The (100) facet of tetragonal Ga2Zn2Y (#139) (8.1 Å film) was studied in DFT (r2SCAN) (remark: doubtful: the cells may differ in a second way, such as a distortion that only some of them made, so their differences needn't come from the stated change), where its surface energy equals 1.1 J/m2.

Within DFT-PBEsol, the (100) surface of HfPtPd2 (I4/mmm) (5.9 Å film) is found to have a surface energy of 2.3 J/m2.

Within MS-PBEl, the (110) facet of monoclinic ZnPdLa2 (#11) (10.6 Å film) (remark: doubtful: it includes the strain energy of another functional's geometry) is found to have a surface energy of 1.0 J/m2.

Within DFT-PBEsol, the (100) facet of tetragonal Ag3MnSe4 (#121) (8.8 Å film) is found to have a surface energy of 0.2 J/m2.

Within hybrid DFT (HSE06), the (001) surface of FrGaS2 (C2/c) (10.9 Å film) is found to have a surface energy of 0.4 J/m2.

Within SevenNet-0 (machine-learned potential), the (100) facet of orthorhombic IrFe5 (#65) (8.1 Å film) is found to have a surface energy of 1.8 J/m2.

The (0001) facet of trigonal In3Ir2 (#164) (22.0 Å film) was studied in DFT (r2SCAN), where its surface energy equals 1.1 J/m2.

The (100) facet of monoclinic ordered GaAs0.5Sb0.5 (#4) (3.8 Å film) was studied in BEEF-vdW (remark: doubtful: it includes the strain energy of another functional's geometry), where its surface energy equals 0.3 J/m2.